When p-type conduction in orthorhombic ordered Sr0.75Ca0.25Te (Cmmm) is calculated with r2SCAN + SOC, the Seebeck coefficient at 900 K and a carrier concentration of 1e+18 cm⁻³ is 610 uV/K, the Seebeck coefficient at 900 K and a carrier concentration of 1e+19 cm⁻³ is 413 uV/K, the Seebeck coefficient at 900 K and a carrier concentration of 1e+20 cm⁻³ is 223 uV/K and the Seebeck coefficient at 900 K and a carrier concentration of 1e+21 cm⁻³ is 78 uV/K.
When p-type conduction in tetragonal Cd2SnGeP4 (I-4) is calculated with HSE06 + SOC, the Seebeck coefficient at 900 K and a carrier concentration of 1e+18 cm⁻³ is 673 uV/K, the Seebeck coefficient at 900 K and a carrier concentration of 1e+19 cm⁻³ is 476 uV/K, the Seebeck coefficient at 900 K and a carrier concentration of 1e+20 cm⁻³ is 286 uV/K and the Seebeck coefficient at 900 K and a carrier concentration of 1e+21 cm⁻³ is 126 uV/K.
We ran r2SCAN + SOC on electrons as charge carriers in tetragonal Tl2HgGeTe4 (I-42m) (remark: The undoped crystal's own electrons and holes change the coefficient by 10 μV/K or more up to 10¹⁸ per cm³ at 300 K, up to 10¹⁹ at 600 K and up to 10²⁰ at 900 K, and the second set's often at heavier doping and lower temperature too. Those values hang on the gap, and on giving electrons and holes the same relaxation time. r2SCAN usually makes a gap too narrow. HSE06 gives these bands a gap of 0.32 eV) and found that its Seebeck coefficient at 900 K and a carrier concentration of 1e+18 cm⁻³ is -133 uV/K, its Seebeck coefficient at 900 K and a carrier concentration of 1e+19 cm⁻³ is -151 uV/K, its Seebeck coefficient at 900 K and a carrier concentration of 1e+20 cm⁻³ is -170 uV/K and its Seebeck coefficient at 900 K and a carrier concentration of 1e+21 cm⁻³ is -79 uV/K.
When p-type conduction in monoclinic GeSb4S7 (P21/m) is calculated with HSE06 + SOC, the Seebeck coefficient at 900 K and a carrier concentration of 1e+18 cm⁻³ is 691 uV/K, the Seebeck coefficient at 900 K and a carrier concentration of 1e+19 cm⁻³ is 494 uV/K, the Seebeck coefficient at 900 K and a carrier concentration of 1e+20 cm⁻³ is 299 uV/K and the Seebeck coefficient at 900 K and a carrier concentration of 1e+21 cm⁻³ is 128 uV/K.
When electrons as charge carriers in monoclinic Ba2GaSnP (P21/m) is calculated with r2SCAN + SOC (remark: The undoped crystal's own electrons and holes change the coefficient by 10 μV/K or more up to 10¹⁹ per cm³ at 300 K, up to 10²⁰ at 600 K and up to 10²⁰ at 900 K, and the second set's often at heavier doping and lower temperature too. Those values, of which some even have their sign reversed, hang on the gap, and on giving electrons and holes the same relaxation time. r2SCAN usually makes a gap too narrow. HSE06 gives these bands a gap of 0.25 eV), the Seebeck coefficient at 900 K and a carrier concentration of 1e+18 cm⁻³ is 25 uV/K, the Seebeck coefficient at 900 K and a carrier concentration of 1e+19 cm⁻³ is 17 uV/K, the Seebeck coefficient at 900 K and a carrier concentration of 1e+20 cm⁻³ is -61 uV/K and the Seebeck coefficient at 900 K and a carrier concentration of 1e+21 cm⁻³ is -95 uV/K.
When electrons as charge carriers in monoclinic Ga2TeSe2 (Cc) is calculated with HSE06 + SOC, the Seebeck coefficient at 900 K and a carrier concentration of 1e+18 cm⁻³ is -623 uV/K, the Seebeck coefficient at 900 K and a carrier concentration of 1e+19 cm⁻³ is -428 uV/K, the Seebeck coefficient at 900 K and a carrier concentration of 1e+20 cm⁻³ is -255 uV/K and the Seebeck coefficient at 900 K and a carrier concentration of 1e+21 cm⁻³ is -134 uV/K.
We ran r2SCAN + SOC on holes in HfZr2Ni3PdAs4 (Pm) (remark: The undoped crystal's own electrons and holes change the coefficient by 10 μV/K or more up to 10²¹ per cm³ at 300 K, up to 10²¹ at 600 K and up to 10²¹ at 900 K, and the second set's often at heavier doping and lower temperature too. Those values, of which some even have their sign reversed, hang on the overlap, and on giving electrons and holes the same relaxation time. r2SCAN can close a real gap. HSE06 gives these bands no gap) and found that its Seebeck coefficient at 900 K and a carrier concentration of 1e+18 cm⁻³ is -16 uV/K, its Seebeck coefficient at 900 K and a carrier concentration of 1e+19 cm⁻³ is -15 uV/K, its Seebeck coefficient at 900 K and a carrier concentration of 1e+20 cm⁻³ is -13 uV/K and its Seebeck coefficient at 900 K and a carrier concentration of 1e+21 cm⁻³ is 7 uV/K.
When p-type conduction in monoclinic K2Cd(N3)4 (C2/m) is calculated with r2SCAN + SOC, the Seebeck coefficient at 900 K and a carrier concentration of 1e+18 cm⁻³ is 813 uV/K, the Seebeck coefficient at 900 K and a carrier concentration of 1e+19 cm⁻³ is 615 uV/K, the Seebeck coefficient at 900 K and a carrier concentration of 1e+20 cm⁻³ is 417 uV/K and the Seebeck coefficient at 900 K and a carrier concentration of 1e+21 cm⁻³ is 219 uV/K.
When electrons as charge carriers in rhombohedral KSb(PO4)2 (R-3) is calculated with r2SCAN + SOC, the Seebeck coefficient at 900 K and a carrier concentration of 1e+18 cm⁻³ is -637 uV/K, the Seebeck coefficient at 900 K and a carrier concentration of 1e+19 cm⁻³ is -439 uV/K, the Seebeck coefficient at 900 K and a carrier concentration of 1e+20 cm⁻³ is -246 uV/K and the Seebeck coefficient at 900 K and a carrier concentration of 1e+21 cm⁻³ is -71 uV/K.
We ran HSE06 + SOC on electrons as charge carriers in rhombohedral Ag8SF6 (R-3) and found that its Seebeck coefficient at 900 K and a carrier concentration of 1e+18 cm⁻³ is -510 uV/K, its Seebeck coefficient at 900 K and a carrier concentration of 1e+19 cm⁻³ is -324 uV/K and its Seebeck coefficient at 900 K and a carrier concentration of 1e+20 cm⁻³ is -146 uV/K.
We ran r2SCAN + SOC on electrons as charge carriers in orthorhombic CuInSnS4 (Imma) (remark: The undoped crystal's own electrons and holes change the coefficient by 10 μV/K or more up to 10¹⁸ per cm³ at 600 K and up to 10¹⁹ at 900 K, and the second set's often at heavier doping and lower temperature too. Those values hang on the gap, and on giving electrons and holes the same relaxation time. r2SCAN usually makes a gap too narrow. HSE06 gives these bands a gap of 1.32 eV) and found that its Seebeck coefficient at 900 K and a carrier concentration of 1e+18 cm⁻³ is -283 uV/K, its Seebeck coefficient at 900 K and a carrier concentration of 1e+19 cm⁻³ is -369 uV/K, its Seebeck coefficient at 900 K and a carrier concentration of 1e+20 cm⁻³ is -232 uV/K and its Seebeck coefficient at 900 K and a carrier concentration of 1e+21 cm⁻³ is -77 uV/K.
When p-type conduction in rhombohedral ordered Mg0.2Cd0.8Te (R3m) is calculated with r2SCAN + SOC, the Seebeck coefficient at 900 K and a carrier concentration of 1e+18 cm⁻³ is 607 uV/K, the Seebeck coefficient at 900 K and a carrier concentration of 1e+19 cm⁻³ is 411 uV/K, the Seebeck coefficient at 900 K and a carrier concentration of 1e+20 cm⁻³ is 226 uV/K and the Seebeck coefficient at 900 K and a carrier concentration of 1e+21 cm⁻³ is 89 uV/K.